{"compound": "Ag8As", "space_group": "I4/mmm", "system": "(100) surface, 17.3 Å film", "method": "DFT (PBEsol)", "work function [eV]": 4.22}
{"compound": "TiRh3", "space_group": "P63/mmc", "system": "(10-11) surface, 9.5 Å film", "method": "DFT (PBEsol)", "work function [eV]": 4.56}
{"compound": "Ta3Pt4(1 1 0) surface", "space_group": "I4/mmm", "system": "9.5 Å thick film", "method": "DFT (PBEsol)", "work function [eV]": 4.87}
{"compound": "Nb3Pd", "system": "slab cut parallel to the (010) plane, approx. thickness: 9 Å, orientation: {110} (parent cubic basis), substitution: Cr for outermost Nb", "method": "r2SCAN meta-GGA", "remark": "doubtful: the run may have ended in a false, metastable or unconverged electronic or spin state", "work function [eV]": 3.82}